ordered In0.2Ga0.8N (R3m, no. 160) was studied in DFT-LDA, where its a-axis lattice constant equals 3.217 Å, its c-axis lattice parameter equals 39.70 Å, its crystal density equals 6.493 g/cm3 and its average distance from each atom to its closest neighbor equals 1.939 Å.
Within PBE+U, B2O12Rb3V3 (P31m, no. 157) is found to have an a-axis lattice constant of 8.254 Å and a c-axis lattice parameter of 5.426 Å.
Within DFT (r2SCAN), ordered AgAl0.5In0.5Te2 (I-4, no. 82) (-0.8% biaxial strain in the (001) plane) is found to have an a-axis lattice constant of 6.390 Å, a c-axis lattice parameter of 12.60 Å, a crystal density of 5.600 g/cm3, an average distance from each atom to its closest neighbor of 2.695 Å, a shortest Al–neighbor distance in the first coordination shell of 2.634 Å and a longest Al bond length in the first coordination shell of 2.634 Å.
Within DFT (PBEsol), C2NbSi (P3m1, no. 156) is found to have an a-axis lattice constant of 3.188 Å, a c-axis lattice parameter of 16.50 Å, a crystal density of 4.975 g/cm3, an average distance from each atom to its closest neighbor of 1.957 Å, a shortest Nb–neighbor distance in the first coordination shell of 2.040 Å and a longest Nb bond length in the first coordination shell of 2.159 Å.